Calculated properties

- an O vacancy with added N near the interface of amorphous HfO2 on amorphous InGa3Zn2O8, 2.5 Å into the amorphous InGa3Zn2O8 from interface 1: HISS (remark: one site in one model; a metastable level in HSE06; includes a wider rearrangement of the stack; the same calculation in HSE06 missed its lab check) thermodynamic transition level ε(+2/+1) relative to the valence band maximum of amorphous InGa₃Zn₂O₈ 2.67 eV
- oxygen vacancy near the a-Al₂O₃/a-InGa₃Zn₂O₈ interface, site in the amorphous InGa₃Zn₂O₈ film, 5.0 Å off interface 1, bonds to 2 gallium and 2 zinc: TASK (remark: one site in one model; includes a wider rearrangement of the stack; not converged with the cell's size; a lower structure may be missing; the same calculation in HSE06 missed its lab check) thermodynamic transition level ε(+2/0) relative to the valence band maximum of amorphous InGa₃Zn₂O₈ 1.60 eV